Calculated properties

When Er4Ni13C4 (space group Cmmm) is calculated with r²SCAN, the dNN(C–C) is 1.36 angstrom, the minimum nickel–carbon bond distance d_min is 1.85 angstrom, the dNN(Ni–Ni) is 2.38 angstrom and the minimum erbium–nickel bond distance d_min is 2.60 angstrom.

We ran r2SCAN+rVV10 on KHSO5·H2O (space group C2/c) and found that its stiffness coefficient c44 is 13.6 GPa, its stiffness coefficient c55 is 11.3 GPa, its stiffness coefficient c66 is 11.5 GPa, its stiffness coefficient c15 is -1.1 GPa, its stiffness coefficient c25 is -2.2 GPa and its stiffness coefficient c35 is 6.7 GPa.

We ran r2SCAN+rVV10 on C3H5LiO4 (space group P21/c) and found that its stiffness coefficient c44 is 7.5 GPa, its stiffness coefficient c55 is 16.2 GPa, its stiffness coefficient c66 is 6.0 GPa, its stiffness coefficient c15 is 19.2 GPa, its stiffness coefficient c25 is 5.2 GPa and its stiffness coefficient c35 is 19.2 GPa.

When Y3RhPt2GaSn2 (space group Amm2) is calculated with r²SCAN, the mean interband ε″ (800–2500 nm) is 16.

When triiron silicide (space group I4/mmm) is calculated with r²SCAN, the Si-site Vzz is 0.01 ×10²¹ V/m².

When NiGaGe (space group F-43m) is calculated with r²SCAN, the N_3d(EF) of Ni in states/(eV·Ni atom) is 0.29, the N_4s(EF) of Ga in states/(eV·Ga atom) is 0.056, the N_4p(EF) of Ga in states/(eV·Ga atom) is 0.20, the N_4s(EF) of Ge in states/(eV·Ge atom) is 0.070 and the N_4p(EF) of Ge in states/(eV·Ge atom) is 0.32.

When CsPaPt2Sb2 (space group P-3m1) is calculated with r2SCAN+rVV10, the wavelength of the reflectance dip is 450 nm and the reflectance at the dip is 35 %.

We ran r2SCAN+U on Ca3Mo2Si3O12 (space group Ia-3d) and found that its abs(CQ) for O is 4.00 MHz and its highest O NQR frequency is 1.14 MHz.

When C8H12CuN18O6 (space group P-1) is calculated with HSE, the calculated direct gap Eg^dir is 4.08 eV.

We ran r²SCAN on BaCaZnSn (space group F-43m) and found that its mean net atomic charge of Ba from Bader analysis is 1.11 e, its mean net atomic charge of Ca from Bader analysis is 1.36 e, its mean net atomic charge of Zn from Bader analysis is -0.66 e and its mean net atomic charge of Sn from Bader analysis is -1.81 e.

When Y2Si4CN6 (space group P21/c) is calculated with HSE, the calculated energy band gap is 4.3 eV.

We ran r2SCAN+rVV10 on NbRhS4 (space group Pmn21) and found that its mean net atomic charge of Rh from Bader analysis is 0.49 e, its mean net atomic charge of Nb from Bader analysis is 1.96 e and its mean net atomic charge of S from Bader analysis is -0.61 e.